Computed values

At the r2SCAN+D3(BJ) level, Cd replacing Sc (Cd_{Sc}) in GaInN3Sc [Cc, No. 9] (1 of 6 replaced) shows a computed widest gap near the Fermi level of 1.924 eV and a computed gap between filled and empty levels of 0.000 eV.
At the BEEF-vdW level, Al replacing Mn (Al_{Mn}) in full-Heusler Co2GaMn (1 of 8 replaced) shows a density of states within about 0.4 eV of the Fermi level of 0.783 states/eV per atom, a spin polarisation near the Fermi level of 38.18 %, a net spin moment of the cell of 29.41 μB and a largest spin moment on one atom of 2.847 μB.
At the r2SCAN+rVV10 level, Ba2Sr7 [P-3m1, No. 164] shows a density of states within about 0.4 eV of the Fermi level of 1.426 states/eV per atom.
At the rev-vdW-DF2 level, the (110) surface plane of AlInN4Sc2 [P4mm, No. 99] (11.1 Å thick) shows an electron affinity of 3.41 eV.
According to PET-OMat-S (machine-learned potential), Sb substituting for S (site 2 of 3) in Hf3Sn2S3Se7 [P3m1] (1 in 9) (remark: doubtful: it includes the strain energy of another functional's geometry) has a substitution energy of 3.08 eV.
According to PBEsol+D3, HgS [Pnma, No. 62] (remark: doubtful: it includes the strain energy of another functional's geometry) has a formation energy of -0.22 eV per atom. In experiments on HgS (cinnabar, P3121), the formation enthalpy is -13.9 kcal/mol, or -0.301 eV/atom (298 K).
At the TASK level, the (101) surface plane of H2Ra2Te [I4/mmm, No. 139] (12.7 Å thick) shows an ionization potential of 2.31 eV.
According to r2SCAN+rVV10, Cr replacing Nb (Cr_{Nb}) (site 1 of 2) in MoNb2S8Zr [P3m1, No. 156] (1 of 6 replaced) (remark: doubtful: the cells may be in different spin or electronic states, so their differences needn't come from the stated change) has a density of states within about 0.4 eV of the Fermi level of 0.284 states/eV per atom, a net spin moment of the cell of 4.556 μB and a largest spin moment on one atom of 2.517 μB.